DFT results

When La2MgO4 (Cmce) is calculated with r2SCAN, the low-frequency dielectric constant is 34.9. We ran r2SCANh on HfW2O8 (C2/c) and found that its low-frequency dielectric constant is 14.8.